Simulation summary

dissociation of adsorbed Rh(cyclo[CCHCHCHCH])(CH₂CHCHCH₂) into Rh(CH₂CHCHCH₂)* and cyclo[CCHCHCHCH]* on Rh(100) was studied in harmonic transition-state theory on RPBE//rev-vdW-DF2 (remark: an adsorbate's ring lies on the surface, and has nearly left its metal), where its log10 of the forward rate constant in s⁻¹ (200 °C) equals 4.2, its log10 of the forward rate constant in s⁻¹ (300 °C) equals 5.7 and its log10 of the forward rate constant in s⁻¹ (400 °C) equals 6.7.
Within PBEsol on HSE06 geometries, a defect pair of a N atom occupying an O lattice site and a Ba atom occupying a Hf lattice site (N_O–Ba_Hf) in monoclinic HfO₂ (space group P2₁/c, no. 14) (charge +2, spin 1/2, on the O site with 3 Hf at a mean 2.08 Å, about C1 symmetry, nucleus: Hf with 6 O at 2.00 to 2.22 Å, 3.26 Å from the atom with the most spin) (remark: the isotropic part lacks core polarization) is found to have an isotropic ¹⁷⁷Hf hyperfine coupling a of 5.53 MHz and an axial ¹⁷⁷Hf hyperfine coupling b (A∥ = a + 2b) of 1.49 MHz.
Within harmonic transition-state theory on optB88-vdW//rev-vdW-DF2, Mo((CH₃)₃CN)2Cl₂* → Mo(CH₃C(CH₂)(CH₃)N)((CH₃)₃CN)Cl₂* + H* over Mo(110) at 11.4 preadsorbed O per nm² (in-plane cell area 1.75 nm²) (remark: the same calculation in rev-vdW-DF2 missed its lab check on clean surfaces' barriers; the layer rearranges into a higher form than its reference, and a lower one may exist; it may split as it lands; the layer has a lower arrangement that the search missed; the barrier may be too high, as the path starts above the reactants' lowest state; may be too fast, as any rise to the separated fragments isn't counted) is found to have a log10 of the forward rate constant in s⁻¹ (200 °C) of -1.6, a log10 of the forward rate constant in s⁻¹ (300 °C) of 1.1 and a log10 of the forward rate constant in s⁻¹ (400 °C) of 3.0.
Within r2SCAN+rVV10 on rev-vdW-DF2 geometries, an ordered monolayer of the amine C8H19N (R-NH2 → RNH2*, R = octyl) on bare (001) facet of the β polymorph of Mo₂N (5.54 molecules per square nanometre, with 1 in the computational cell) (remark: this kind of calculation missed its lab check; r2SCAN+rVV10's magnetism here may be an artefact; such changes were mostly too negative) is found to have a change in work function on coating of -2.54 eV.